- Ir3PtAg4 (P-6m2): PET-OMat-S (machine-learned potential) volume 16 Å³/atom
- LaRhGe3 (I4mm): r2SCAN volume 20 Å³/atom
- In4AlGaN6 (Cm): PBE volume 14 Å³/atom
- YScNb2O8 (P2): r2SCAN volume 12 Å³/atom
- AlHf2NbO8 (I-4): PBEsol volume 10 Å³/atom
- Rb4GeS4 (P-43m): PBEsol volume 31 Å³/atom
- ordered W0.5Mo0.5GeSi (P1): PBE volume 15 Å³/atom
- ordered MoSi0.5Ge0.5 (P21): r2SCAN volume 15 Å³/atom